Computed values

HSE06 run on ZrY6O12 (space group R-3), (10-11) slab, O termination above O and Y, from the bulk band edges finished: IP = 6.7 eV
r2SCAN+rVV10 run on In2(C2O4)(SeO3)2·4H2O (space group P-1), (001) slab, O termination above O and H, from the bulk band edges finished: electron affinity = 3.1 eV
r²SCAN run on tetragonal ZnNi, (001) slab, half a plane of Zn termination above Ni finished: WF = 4.2 eV
r²SCAN run on BeCd4S5 (space group I-4), (210) slab, S termination above Cd4BeS3 finished: isotropic surface stress f (tensile positive) = 0.1 N/m
r2SCAN with HSE06 band edges run on WCaBa2O6 (space group I4/m), F at the O position (F_O), site 8h at 0.24 0.3 0 (remark: further charges may be stable) finished: number of unpaired electrons in the +1 charge state = 0.00, number of unpaired electrons in the 0 charge state = 1
HSE06 run on YV0.25Al0.75O3 (space group Pnma), random alloy finished: calculated band gap = 2.9 eV
r2SCAN+rVV10 run on Sn2CsCl5 (space group I4/mcm), one cesium and one tin atom with their lattice sites swapped, charge: 0 finished: antisite pair formation energy (nearby sites) = 0.73 eV
r2SCAN with HSE06 band edges run on Ba3(BO3)As (space group P63/mmc), B vacancy, in the growth that favours it most (remark: further charges may be stable) finished: defect formation energy at the valence band maximum (q = -1) = 6.58 eV, defect formation energy at the valence band maximum (q = -2) = 6.67 eV, defect formation energy at the valence band maximum (q = -3) = 7.78 eV
HSE06 run on Ga4Sb3As (space group P-43m), (210) slab, half a plane of SbAs termination above Ga, from the bulk band edges finished: IP = 4.8 eV
r2SCAN with HSE06 band edges run on α-ZnP2O6, Zn vacancy (V_Zn) finished: trap level Et − Ev (-/2-) = 2.57 eV, trap depth Ec − Et (-/2-) = 4.51 eV
r2SCAN+rVV10 run on hexagonal LaBr3, (10-10) slab, Br termination above Br and La finished: surface energy = 0.2 J/m2
r²SCAN run on AlRhY4 (space group F-43m), (111) slab, 3 Y termination above Al finished: WF = 2.9 eV
r²SCAN run on V6GeSb (space group Pm-3), (110) slab, half a plane of GeSb termination above 2 V finished: surface energy = 2.4 J/m2
r²SCAN run on Zn5TeSe4 (space group I-4m2), neutral Zn vacancy (V_Zn), site 4e at 0 0 0.19, Zn-rich finished: defect formation energy (no ionic relaxation) = 3.10 eV, total magnetic moment change ΔM = 0.0 μ_B
r2SCAN+rVV10 run on BaLaBi2S6 (space group P21/c), (001) surface, ending in Bi (out of BiS) over S, S (out of BiS), Ba, S, LaS, S, Bi, S, S, Bi, S, LaS, S, Ba and BiS finished: WF = 4.1 eV
r²SCAN run on HfZrO4 (space group Pc), Si on Hf's site next to a vacancy of Hf, an ordered alloy (remark: the host may rearrange around Si_Hf–v_Hf(-1); the host may rearrange around v_Hf(-1); v_Hf can rearrange into a lower defect) finished: complex binding energy (energy released on pairing) for (Si_Hf–V_Hf)⁻ formed from Si_Hf⁰ + V_Hf⁻ = 1.10 eV